First-principles data

O vacancy close to the GaN(0001)/Al2O3 interface, Al2O3/GaN interface #1 (Ga-polar, (0001)), 4.8 Å on the amorphous Al2O3 side | DFT-r2SCAN (remark: one site in one model; shallow levels aren't counted; a lower state of another sort isn't counted; a lower structure may be missing) | stable defect charge at E_F − E_V = 0, with E_V that of GaN: 2 e | equilibrium charge state with E_F at the conduction band edge of GaN: 0.00 e